Simulation summary

LDA gives MgHfFe4 (F-43m, #216) a net magnetic moment μ of 0.94 μB/atom.

r2SCAN gives Hf2CrIn (P4/mmm, #123) (+2.4% uniaxial strain along [100], other dimensions held) a nearest-neighbor distance averaged over all atoms of 2.870 Å, a smallest first-neighbour distance of chromium of 2.801 Å and a largest Cr–ligand distance in the first coordination shell of 2.801 Å.

r2SCANh gives Al2B3N5 (Imm2) (at 9 GPa) a calculated direct gap Eg,dir of 4.585 eV.

PBEsol gives MgGa2TiO6 (R3, #146) a calculated band gap of 3.36 eV.

PET-OMat-S (machine-learned potential) gives RbK3Na2As2 (P3m1, #156) (remark: without LO-TO splitting) an ω_max(Γ) of 153 1/cm.

PBEsol gives Ag5Co (P4/mmm, #123) a volumetric mass density of 10.58 g/cm³, a nearest-neighbor distance averaged over all atoms of 2.740 Å, an a-axis lattice constant of 2.803 Å, a lattice parameter c of 11.95 Å and an Ag-site bond length averaged over the 12 nearest neighbours of 2.827 Å.

r2SCAN predicts that Rb2SeBr4 (I4/mmm, #139) (+2% biaxial strain in the (110) plane) has a strain along the (110) plane normal of -1.527 %.

GW (G₀W₀@r2SCAN) gives Zr2TiGeO8 (C222, #21) a calculated band gap of 4.83 eV.